Compound	System	Method	Remark	Result
Ru (0001), bare	reaction Si(OH)(OtBu)3 → C12H27O4Si* + H* (by O-H scission; Si(OH)(OtBu)3 = tris(tert-butoxy)(hydroxy)silane) at a full inhibitor layer of (dimethylamino)trimethylsilane (bound by SiMe3(NMe2) → SiC5H14N* + ½ H2; 1.9 per nm²), less one molecule per cell,, 1.57 nm² cell, gas at 10 Pa	transition-state theory on r²SCAN+rVV10	not checked against measurements; an unconfirmed saddle; with estimated vibrations	log10 of the rate constant of the reverse reaction in s⁻¹ at 250 °C 8.9; log10 of the reaction probability per surface collision at 250 °C 0.0
amorphous SiO<sub>2</sub> surface bearing 4.1 OH groups per nm²	reaction Ru(tmm)(CO)3 → Ru(tmm)(CO)2* + CO (Ru(tmm)(CO)3 = tricarbonyl(trimethylenemethane)ruthenium) at a full inhibitor layer of 1,3-diisopropylimidazol-2-ylidene (bound by IiPr + H* → C9H17N2*; 0.7 per nm²), 1.45 nm² cell	rev-vdW-DF2//r²SCAN+rVV10	not checked against measurements; one patch of a glass that a learned potential made; the slab has a lower form	ΔE<sub>rxn</sub> (separated reactants → adsorbed products) 0.28 eV; energy of the separated products relative to the separated reactants 0.55 eV
W(110) with a (2×1) overlayer of 0.5 ML O in threefold hollow sites	tetrakis(dimethylamido)hafnium adsorbed on a full inhibitor layer of (dimethylamino)trimethylsilane (bound by SiMe3(NMe2) → SiC3H9* + C2H6N*; 1.2 per nm²), less one molecule per cell,, 1.70 nm² cell, gas at 10 Pa	transition-state theory on rev-vdW-DF2//r²SCAN+rVV10	not checked against measurements; with estimated vibrations	log10 θ<sub>mol</sub>,eq (fractional, non-reactive) at 250 °C 0.0
amorphous MoO<sub>3</sub> with 4.1 × 10¹⁴ OH/cm² (model of Mo native oxide)	reaction [C5H4N]H* + HfCl4 → [C5H4N]HfCl3* + HCl at a full inhibitor layer of pyridine (bound by pyridine → C5H4N* + H*; 2.0 per nm²), 1.46 nm² cell, gas at 10 Pa	transition-state theory on optB88-vdW//r²SCAN+rVV10	not checked against measurements; from a constrained structure, not a true saddle; its electronic state is in doubt; one patch of a glass that a learned potential made; with estimated vibrations	log10 k<sub>fwd</sub> (k<sub>fwd</sub> in s⁻¹, adsorbed reactant) at 250 °C -6.1